Calculated properties

reaction HI* + F* → HF* + I* on Mo(110) by optB88-vdW//rev-vdW-DF2 (remark: not checked against measurements) → ΔrE for separately adsorbed species -0.70 eV
reaction Ru(C6H6)(chd)* → Ru(cyclo[CCHCHCHCHCH])(chd)* + H* on Ru(0001), chd: 1,3-cyclohexadiene by RPBE//rev-vdW-DF2 (remark: this method puts whole depositions too far uphill) → ΔrE for separately adsorbed species -1.74 eV